Calculated properties

| formula | symmetry | case | method | remark | result | measured |
|---|---|---|---|---|---|---|
| Ba2ZnBi2 | C2/c | Hg_Zn, 1 in 6 | r²SCAN | - | lattice constant a 10.29 Å; lattice constant b 14.49 Å; lattice constant c 7.194 Å; mean distance from the doped site to its 4 nearest neighbours 2.992 Å; change in volume per atom 1.073 % | - |
| Y4Sc3 | I4/mmm | (101) face, 6.8 Å film | vdW-DF | doubtful: it includes the strain energy of another functional's geometry | surface energy 1.18 J/m² | - |
| NiPt | C2/m | - | r²SCAN | - | calculated band gap 0.00 eV | Pt0.5Ni0.5 (alloy, disordered fcc, Fm-3m): band gap 0 eV (a metal, no gap) |
| Ca2NiCuSn4 | Amm2 | (010) face, 6.5 Å film | GGA-PBEsol | doubtful: the cell's symmetry or starting geometry may have kept it from a lower structure | surface energy 0.84 J/m² | - |
| LaCoNiAs2 | I-4m2 | (100) face, 6.1 Å film | HISS | doubtful: it includes the strain energy of another functional's geometry | surface energy 1.19 J/m² | - |
| FrHO | Cmc21 | - | GGA-PBEsol | - | lattice constant a 4.361 Å; lattice constant b 11.51 Å; lattice constant c 4.466 Å | - |
| V3Mo8 | C2/m | Nb substituting for V (site 2 of 2), 1 in 9 | HSE | - | density of states within about 0.4 eV of the Fermi level 0.436 states/eV per atom | - |
| In3Se2S2 | C2/m | (110) face, 7.4 Å film | DFT-LDA | - | density of states within about 0.2 eV of the Fermi level 0.425 states/eV per atom | - |
| Cs3GaF6 | R-3 | - | GGA-PBEsol | - | formation energy -2.81 eV per atom | - |
| Ca3SiO | Imma | Sc_Ca (11-fold site), 4.17% Sc | HSE | doubtful | net spin moment of the cell 0.250 μB; largest spin moment on one atom 0.117 μB | - |
| LaY2In9 | P4/mmm | - | DFT-LDA | - | density of states within about 0.4 eV of the Fermi level 0.448 states/eV per atom | - |
| Mn2CoPd8 | C2/m | - | r²SCAN | - | net magnetic moment 1.13 μB per atom | - |
| Fe3Co4Si | I4/mmm | V_Fe^0 (8-fold site), 32-atom cell | r²SCAN | - | density of states within about 0.4 eV of the Fermi level 0.302 states/eV per atom; spin polarisation near the Fermi level 9.72 %; net spin moment of the cell 56.05 μB; largest spin moment on one atom 3.090 μB | - |
| ordered Mg0.5Hg0.5S | Pmc21 | (110) face, 10.6 Å film | r²SCAN | - | electron affinity 4.26 eV | - |
| Ge3Si2C | I-4m2 | neutral Ge vacancy (next to 4 Si), 54-atom cell, from the pure elements | optB86b-vdW | doubtful: it includes the strain energy of another functional's geometry | formation energy 1.05 eV | - |
| RhNiCuGa | F-43m | (110) face, 6.1 Å film | HSE | - | calculated band gap 0.00 eV | - |
| MgMn2Rh3 | P4/mmm | Rh_Mn^0, 24-atom cell | GGA-PBEsol | - | density of states within about 0.4 eV of the Fermi level 0.908 states/eV per atom; spin polarisation near the Fermi level 44.88 %; largest spin moment on one atom 3.331 μB | - |
| KOsOCl4 | C2/m | - | rVV10 | - | density of states within about 0.2 eV of the Fermi level 0.614 states/eV per atom; spin polarisation near the Fermi level -58.53 % | - |
| Sc2Mn2SiGe | Pmn21 | - | HSE | not the ground state | formation energy -0.63 eV per atom | - |
| In4Al2P3As3 | Pmm2 | - | r²SCAN | - | lattice constant a 4.131 Å; lattice constant b 4.149 Å; lattice constant c 17.59 Å | - |
| La3N2S | P-3m1 | (11-20) face, 3.8 Å film | r2SCAN+SOC | - | work function 2.55 eV | - |
| Rb2Ag2GeS4 | C2/c | Ca substituting for Ag (site 1 of 2), 1 in 8 | r²SCAN | - | calculated widest gap near the Fermi level 1.254 eV; calculated gap between filled and empty levels 0.000 eV | - |
| TaRu5Si4 | P4/mmm | - | GGA-PBEsol | - | formation energy -0.66 eV per atom | - |
| Pt2OCl2 | I41/amd | - | HSE | - | calculated band gap 2.74 eV | - |